At the DFT (r2SCAN) level, an O atom (bonded to 2 In and 1 Ga; 3.29 Å from the defect) at an O vacancy (charge 0; the missing O was bonded to 2 Ga and 1 Zn; nearest metals Zn at 1.6 Å, Ga at 1.8 Å, Ga at 1.8 Å, Zn at 3.2 Å and In at 3.4 Å) in a-InGaZnO4 (cooling rate 270 K/ps) (remark: not checked against measurements; a learned potential made the glass; with the core hole its sign may differ) shows an O 1s BE shift (initial state only) vs. mean O BE of the defect-free film of -0.22 eV and a ΔE_B(O 1s, initial state) with respect to the same site in the defect-free cell of 0.03 eV.
According to DFT (r2SCAN), an O atom (bonded to 2 In and 1 Ga; 3.51 Å from the defect) at interstitial H (charge +1; as a hydroxyl; nearest metals Zn at 2.3 Å, In at 2.4 Å, Ga at 2.5 Å, Zn at 2.7 Å and In at 3.0 Å) in amorphous indium gallium zinc oxide with an atomic ratio of In:Ga:Zn = 4:2:3 (remark: not checked against measurements; a learned potential made the glass; includes a lasting rearrangement of the glass; without the cell's charged background, about 0.2 eV higher per unit of positive charge; with the core hole its sign may differ) has an O 1s BE shift (initial state only) vs. mean O BE of the defect-free film of -0.32 eV and a ΔE_B(O 1s, initial state) with respect to the same site in the defect-free cell of -0.04 eV.